{"formula": "W2RuIr", "sg": "I4/mmm", "xc": "SevenNet-l3i5 (machine-learned potential)", "cell volume per atom [Å³ per atom]": 15.2}